Simulation summary

[r²SCAN+rVV10] SnMo2S5Se in Cm: shortest distance from Mo to its first shell of neighbours = 2.371 Å, longest distance from Mo to its first shell of neighbours = 2.796 Å